DFT results

## (100)-oriented Ba4P2S surface [I-42d]
the study of adsorption in HSE06+D4 (starting from r2SCAN+rVV10's structures) results
remark: at this coverage
adsorption energy of H by HSE06+D4: 0.22 eV

## Ba9Fe3N10 [P63/m]
r²SCAN results
formation energy: -0.71 eV per atom

## (100)-oriented Cu2NS4 surface [C2/m]
r2SCAN+rVV10 results
surface energy: 0.07 J/m²

## Pb2AcBr2F5 [C2/m]
r2SCAN+rVV10 results
bulk modulus: 50 GPa

## Ac2Si2S7 [P-1]
HSE06 results
net magnetic moment: 0.00 μB per atom

## Ba4Ir6O19 [I23]
r²SCAN results
bulk modulus: 122 GPa

## NaSr2I5 [Pbam]
HSE06+D3 results
net magnetic moment: 0.00 μB per atom

## Re3RuC2 [Pmn21]
r²SCAN results
bulk modulus: 404 GPa

## BaMg2Pd [Cmcm]
r²SCAN results
density: 4.43 g/cm³
energy above competing phases: -24 meV/atom
cohesive energy: 2.82 eV/atom
states at Fermi level: 0.60 per eV per atom

## Ba24Mo7PoO48 [P-1]
r2SCANh results
volume: 16.9 Å³ per atom

## Fe2P-type Mn2P [P-62m]
r²SCAN results
density: 6.26 g/cm³
energy above competing phases: 13 meV/atom
cohesive energy: 3.82 eV/atom
states at Fermi level: 0.48 per eV per atom
expt.: density 6.32 g/cm³ (Fe2P type)

## Ba3AlN3 [P21/c]
r2SCANh results
net magnetic moment: 0.00 μB per atom

## SrLuGa3S7 [P31c]
r2SCAN+rVV10 results
net magnetic moment: 0.00 μB per atom

## (001)-oriented β′-molybdenum trioxide surface
r2SCAN+U+rVV10 results
ionization potential: 8.02 eV
expt.: MoO3 (Pnma): ionisation energy 9.5 eV

## aluminum oxyhydroxide [R3m]
the RPA on parting layers (on PBEsol's orbitals, with r2SCAN+rVV10's spacing and relaxation) results
exfoliation energy by the RPA: 119.2 meV/Å²

## InGa5Se4S2 [Cm]
HSE06 results
calculated least direct gap: 2.13 eV
calculated band gap with spin-orbit coupling: 2.12 eV

## NiFe8Te8 [Cmm2]
r²SCAN results
bulk modulus: 25 GPa

## Pd2MnSn [Fm-3m]
r²SCAN results
shear modulus: 35 GPa
Young's modulus: 98 GPa

## Sr2Ca(BO3)2 [C2/m]
r2SCAN+U, at the ground state's structure results
estimated depth of Ce³⁺'s 5d level below the conduction band: 0.98 eV

## BeSnF4 [Cm]
r2SCAN+rVV10 results
volume: 13.8 Å³ per atom

## arsenic trioxide [R-3c]
r²SCAN results
density: 3.65 g/cm³
energy above competing phases: 66 meV/atom
cohesive energy: 4.05 eV/atom
expt.: As2O3 (arsenolite, Fd-3m): density 3.87 g/cm³ (298 K, X-ray density); As2O3 (phase not stated): cohesive energy 4.16 eV per atom (heats of formation)

## TaNbIr [Cmm2]
r²SCAN results
volume: 16.6 Å³ per atom

## CuMg3AlTe5 [P3m1]
HSE06 results
calculated band gap: 0.71 eV

## CuCo3Te6 [P-31m]
r2SCAN+rVV10 results
volume: 21.1 Å³ per atom

## Sc3Al [P63/mmc], face: (1 0 0), element: Al
r²SCAN results
surface energy of the lowest termination of (100): 1.38 J/m²
share of Al in (100) as seen from above: 26 %

## Ba4InN2 [C2/m]
r2SCAN+rVV10 results
largest atomic moment: 0.34 μB
magnetisation: 0.00 T
size of the spin polarisation at Fermi level: 0.00 %
lead of parallel spins over the best other order: -72 meV per magnetic atom

## K2Zn2PdO4 [P42/m]
r²SCAN results
volume: 15.4 Å³ per atom

## ZnHfN2 [P3m1], start: r²SCAN
GW (G₀W₀@r2SCAN) results
calculated band gap: 3.37 eV

## Bi2Sn2S5 [P-3m1]
HSE06+D3 results
volume: 24.2 Å³ per atom

## (011)-oriented BiAs2P7 surface [P21/c]
r²SCAN results
ionization potential: 5.52 eV

## Sr7Cu16SnO24 [Pmm2]
r2SCAN+U results
density: 5.52 g/cm³
energy above competing phases: 83 meV/atom

## OsIr2 [I4/mmm]
r2SCAN+rVV10 results
density: 22.67 g/cm³
energy above competing phases: -4 meV/atom
cohesive energy: 7.93 eV/atom
states at Fermi level: 0.74 per eV per atom